Pd₆Ge₂S (P-62m, #189) by HSE06 (remark: doubtful: it includes the strain energy of another functional's geometry) => formation enthalpy -0.54 eV per atom
ordered In₂Se₀.₅S₀.₅ (C2/m, #12) by r2SCAN => calculated E_gap 0.00 eV